DFT results

RhScTe (F-43m, No. 216), (1 1 1) surface, top layer Te, then Rh, from the bulk band edges / r2SCAN meta-GGA / E$_{vac}$ − E$_{VBM}$ 5.0 eV
Ti$_{0.767}$Hf$_{0.233}$S$_{3}$ (P2$_{1}$/m, No. 11), randomly mixed alloy / r2SCAN+rVV10 / ΔH$_{f}$ -1.2 eV per atom